Crystal & Symmetry & Case & Method & Remark & Result \\
\hline
(012) monoclinic SmNi2Sn2 surface & P21/m & non-spin-polarized & r²SCAN & - & E_vac − EF 4.16 eV \\
ZnInGaO4 & R3m & Co on Ga's site & the study of a defect (r²SCAN, against HSE06's band edges) & - & defect formation energy for a midgap Fermi level, minimized over the allowed atomic chemical potentials 0.84 eV \\
hexagonal W17MoSe36 & P-6m2 & - & HSE06+D3 & - & volume 18.9 Å³/atom \\
rhombohedral Li2AgIn2 & R-3m & - & r²SCAN & - & mean formation energy of a set of vacancies 0.21 eV \\
ThNi5 & P6/mmm & (20-21) surface & r²SCAN & - & E_vac − EF 3.87 eV \\
triclinic Lu11Y12HfO26(O2)11 & P1 & - & HSE06 & - & theoretical band gap 3.30 eV \\
Sm2Ni2In & Cmmm & - & r²SCAN & 4f moments left out & magnetic moment 0.00 μ_B/atom \\
(11-22) hexagonal Hf5Sn4 surface & P63/mcm & slab: large & r²SCAN & - & adsorption energy E_ads of H at the r2SCAN level -1.22 eV \\
orthorhombic Ge2Te2S & Fdd2 & - & r²SCAN+rVV10 & - & ρ 4.55 g cm⁻³; energy relative to competing phases 16 meV atom⁻¹; atomization energy per atom 3.39 eV atom⁻¹ \\
(231) tetragonal PdZn4 surface & I4/m & - & r²SCAN & - & E_vac − EF 4.42 eV \\
(310) antiperovskite Tb3AlC surface & - & - & r²SCAN+rVV10 & - & E_vac − EF 3.09 eV \\
monoclinic Ag2ZnSiO4 & Pc & point defect Cu_i & a hydrogen-like model (on r²SCAN's band mass) & a hydrogen-like estimate & EC − ED 0.05 eV \\